Ge, antimony on a lattice site (Sb_Ge), in its lowest form at each charge / HSE06 / elastic dipole P at charge +1, Fermi level at the valence band maximum, with Pij = P δij (positive for expansion of the host): 5.6 eV
Pb (Fm-3m) / r²SCAN + Boltzmann transport with electron-phonon scattering (remark: this method missed its lab check on Hall coefficients for a constant mean free path; the phonons aren't converged) / ordinary RH at 295 K (low-field limit, negative if electron-like): 0.896 ×10⁻¹⁰ m³/C / phonon-limited μH(295 K): 5.0 cm²/(V s)
SiGe (F-43m) with Sb on 0.926% of the Ge sites (2.2×10²⁰ cm⁻³), ordered alloy, periodic array of neutral dopants, at the undoped r2SCAN lattice, no spin-orbit coupling / LAK on r²SCAN geometries (remark: the same calculation in HSE06 missed its lab check) / rigid-band conductivity effective mass of the pure host at the same free-electron density: 0.319 m_e / unscreened intraband plasma energy ħω_p of the dopant-free host with the Fermi level rigidly shifted to the same electron density: 0.968 eV
ZnGaInO4 (P2/m), vacant gallium site adjacent to a hydrogen interstitial (Va_Ga–H_i), Ga and Zn ordered in rows, charge -1, spin 1/2, about C1 symmetry, nucleus: In with 6 O at 2.12 to 2.26 Å, 4.76 Å from the atom with the most spin / HSE06 (remark: this charge is never the stable one; the isotropic part lacks core polarization) / indium-115 isotropic HFC constant: -12.3 MHz / axial hyperfine parameter b for indium-115 (with A∥ = a + 2b): 0.38 MHz
bixbyite In2O3, phosphorus substitutional on indium (P_In), charge +2, on the In site with 6 O at 2.13 to 2.23 Å, atom: O with 1 P at 1.59 Å and 3 In at 2.37 to 2.44 Å, 1.6 Å from the defect / r2SCAN / net Bader charge on O in the ground state: -1.48 e / shift in the QTAIM atomic charge of O from its value in the defect-free crystal: -0.19 e
RhSi (P213), free-standing 1.15 nm diameter [100] nanowire, 38 atoms per repeat, as Rh19Si19, 300 K, current along the wire / r2SCAN (remark: not checked against measurements) / conductance in the ballistic limit: 3.84 G₀ / Sharvin conductance per unit area: 0.285 ×10¹⁵ S/m² / per-area ballistic conductance ratio (G/A)/(G/A)_bulk: 2.98 / CRTA conductivity divided by the bulk value at identical τ: 1.92
K atom inserted into amorphous Ga2O3, charge +1, mean over cells / r2SCAN (remark: not checked against measurements; a learned potential made the glass; a lower path may be missing) / activation barrier for moving 10 Å from the ground-state site: 3.50 eV
(2×2)-O_hcp/Ru(0001) at θ_O = 0.25, C atom (bonded to 3 H and C; one of 2 alike) of intact adsorbed iPrOH, coverage 0.99 per nm² / r²SCAN+rVV10 / bond length d(C-H): 1.09 Å / internuclear distance of the carbon-carbon bond: 1.51 Å / vertical position with respect to the top non-H surface atom prior to adsorption: 3.0 Å
HfO2 (Pca21), yttrium substitutional on hafnium (Y_Hf), net spin 1 μB at charge 0 and 0 μB at charge -1 / DD-r²SCAN + one-dimensional multiphonon theory with HSE06 coupling (remark: the same atoms are lower as another defect; from an extrapolated curve; near or past the s-wave limit, so it only shows fast capture; such values missed their lab check badly, and real capture can be far faster) / hole trapping cross-section at 300 K, direct multiphonon mechanism, trap charge -1 before capture: 5e-13 cm²
amorphous La2Si2O7, reaction Si-O + H2O → Si-OH + H-O of one molecule with one Si-O bond, at one 1.59 Å bond picked as typical, with the attacked Si bonded to 4 O, and the leaving O to 1 Si and 2 La at angles of 95° and 119° to the bond, at the transition state / r²SCAN+rVV10 (remark: a learned potential made the glass; other bonds change too; the attacked bond doesn't fully break) / imaginary frequency ν‡ with the rest of the glass network frozen: 786 cm⁻¹ / Si–O distance (attacked atom to leaving atom): 1.70 Å / Si(attacked)–O(molecule) distance: 1.93 Å / distance of the transferred hydrogen atom from the molecule's oxygen atom: 1.35 Å / distance between the leaving-group oxygen and the transferring hydrogen: 1.12 Å
Sb adatom on free-standing single-layer hexagonal BN with a four-atom vacancy (one N plus its three nearest neighbours) and 6 O-substituted rim atoms, where it lands, in a periodic sheet of 68 atoms / HSE06+rVV10 on r²SCAN+rVV10 geometries / E_HOMO vs. vacuum level on the side with the atom: -5.37 eV / absolute LUMO level on the vacuum scale, atom side: -2.57 eV
[Ga(C2O4)(H2O)4]⁺(aq), octahedral, singlet, ligand bound by 2 carboxyl O; ligand, in any protonation state: oxalate / ωB97M-V/SMD//B3LYP-D4 with 12 explicit outer waters / net intrinsic atomic orbital charge of the outer-sphere water molecules: 0.58 e
clean β-Ga2O3(010) surface, reaction Ga* + Al(CH3)3(g) → [1 Al in Ga's place]* + Ga(CH3)3(g) at a top Ga atom (originally bonded to 3 O), 1.37 nm² cell / HSE06-D3(BJ)//r²SCAN+rVV10 (remark: not checked against measurements; the surface is metastable, as it has a lower form) / conversion energy ΔE_conv: -2.40 eV
the aqueous cleavage of the Si-O bond of Si(OSiH3)2(NH2)-OSiH3 (a cluster model of silicon oxynitride) by water, 3 further explicit waters, in pure water, associative path / r²SCAN-D4/SMD//B3LYP-D4 (remark: this method missed its lab check) / ΔG‡(25 °C, largest rise from reactants or any earlier minimum): 73.4 kJ mol⁻¹ / log10(k_Eyring/s⁻¹) per bond at 25 °C in pure water: -0.1
CoSi (P213), palladium substitutional on silicon (Pd_Si) / RPBE (remark: not checked against measurements; it's magnetic in only some functionals) / defect formation energy relative to the lowest-energy Pd site at the Co-rich limit where a native defect becomes spontaneous: 0.00 eV / defect formation energy relative to the lowest-energy Pd site at the Si-rich limit where a native defect becomes spontaneous: 2.98 eV / formation energy relative to the most stable Pd site, at the midpoint of the chemical potential range: 1.25 eV
Si, aluminum on a lattice site adjacent to a chromium interstitial (Al_Si–Cr_i), charge +1, spin 2, about Cs symmetry, nucleus: Cr with 1 Al at 2.48 Å and 9 Si at 2.53 to 2.83 Å, part of the defect and with the most spin / r²SCAN on HSE06 geometries (remark: not checked against measurements) / eQV_zz/h at the ⁵³Cr nucleus: 12.0 MHz